DFT results

Calculations on C4BiSbO6 in Cm, no. 8 with r2SCAN+D3(BJ) yield a hole mass (harmonic mean over directions) of 0.695 m_e, a highest zone-centre vibration of the computed cell of 1816 cm⁻¹ and an energy of mixing from C2BiO3 and C2SbO3 in the C2/m structure of 1.472 meV/atom. With r2SCAN, we obtain for K2HgGeSe4 in I-42m, no. 121 an electron effective mass of 0.45 m_e. With HISS+SOC, we obtain for LaThN2I in P21/m (at 3 GPa) a calculated band gap of 3.1 eV. With MACE-MPA-0 (machine-learned potential), we obtain for TlGa3Al2P6 in P3m1, no. 156 an elastic constant C44 of 29.62 GPa, a Poisson's ratio (Hill average) of 0.305, a longitudinal speed of sound in a polycrystal of 5.563 km/s, a transverse speed of sound in a polycrystal of 2.947 km/s and an elastic Debye temperature of 350.3 K. Calculations on MgZn2WO6 in R3, no. 146 with PBEsol yield a volume of 11 Å³/atom. Calculations on Cd2HgZnS4 in R3m with PET-OMat-S (machine-learned potential) yield an elastic constant C44 of 16.77 GPa, a Poisson's ratio (Hill average) of 0.343, a longitudinal speed of sound in a polycrystal of 3.924 km/s, a transverse speed of sound in a polycrystal of 1.919 km/s and an elastic Debye temperature of 220.1 K. With r2SCAN, we obtain for BaPdO3 in P63mc a volume of 15 Å³/atom. With DSH, we obtain for MgZnSeTe in Cc, no. 9 a calculated band gap of 3.2 eV. With PBEsol, we obtain for CdInGaSe2Te2 in C2, no. 5 a lowest optical phonon at the zone centre (negative if imaginary) of 48.07 cm⁻¹. Calculations on FrKI2 in R-3m, no. 166 (under biaxial strain of -3% in the (0001) plane) with PBEsol yield a static dielectric constant of 6. With r2SCAN+SOC, we obtain for Ag2PtF6 in R-3, no. 148 (+0.75% shear, axes [1-100] and [0001]) a calculated smallest direct gap of 2.696 eV. With r2SCAN, we obtain for KGaTe2 in I4/mcm, no. 140 a formation energy of -0.8 eV/atom.